## aluminum chromium selenide (AlCrSe3) (#62)
HSE06 hybrid DFT results
computed smallest direct band-gap energy Eg,dir: 1.93 eV